We ran ωB97X-D3(BJ) on the product complex (PC) for the ligand exchange Nb(CH3O)5(g) + AlCl3(g) → Nb(CH3O)4Cl(g) + Al(CH3O)Cl2(g) (singlet state) and found that its distance between the Nb and O atoms whose bond is broken in the reaction is 2.16 Å, its Mayer bond index of the Nb-O bond that the reaction cleaves is 0.38, its distance between the Al and Cl atoms whose bond is broken in the reaction is 3.52 Å, its Mayer bond index of the Al-Cl bond that the reaction cleaves is 0.00, its d(Nb–Cl) for the bond formed by the reaction is 2.42 Å and its Mayer bond order (MBO) of the Nb–Cl bond created during the reaction is 1.00.